alpha-germanium, Ga(Ge)–N(Ge), at the measured lattice, charge -1, spin 1/2, about C3v symmetry, nucleus: Ge with 4 Ge at 2.45 to 2.46 Å, 8.27 Å from the atom with the most spin, mean of 6 alike; r2SCAN on HSE06 geometries (remark: the cell is far too small for this state; sensitive to the k-mesh; the isotropic part lacks core polarization); isotropic ⁷³Ge hyperfine constant: -13.2 MHz; anisotropic ⁷³Ge hyperfine coupling constant b (A∥ = a + 2b): -0.30 MHz
zinc-blende SiGe (F-43m, No. 216), point defect Cr(Si), an ordered alloy, charge -1, spin 3/2, about C3v symmetry, nucleus: Ge with 3 Si at 2.36 to 2.37 Å and 1 Cr at 2.45 Å, 2.45 Å from the atom with the most spin; HSE06 (remark: may be spin-contaminated; the isotropic part lacks core polarization); isotropic ⁷³Ge hyperfine constant: 14.3 MHz; anisotropic ⁷³Ge hyperfine coupling constant b (A∥ = a + 2b): 0.31 MHz
rutile GeO2 (P42/mnm), Si on Ge's site next to a vacancy of Ge, charge -3, spin 1/2, about C1 symmetry, nucleus: Ge with 6 O at 1.77 to 1.95 Å, 3.55 Å from the atom with the most spin; HSE06 (remark: the isotropic part lacks core polarization); isotropic ⁷³Ge hyperfine constant: 0.61 MHz; anisotropic ⁷³Ge hyperfine coupling constant b (A∥ = a + 2b): -0.06 MHz